Q: What does r²SCAN+rVV10 give for Na3LuCl6 [R-3]?
A: The V/N is 25.3 Å³ per atom.

Task: estimate the DFT-r2SCAN result for TiIrPdAl [I-4m2].
Answer: bare Drude plasma energy 2.27 eV, minimum unscreened plasma energy over polarizations 1.92 eV, lowest plasmon energy 13.43 eV, solar absorptance of an opaque sample 46 %, visible light transmission (VLT) through a 10 nm film 20 % and spectral width of the hyperbolic regime 0.00 eV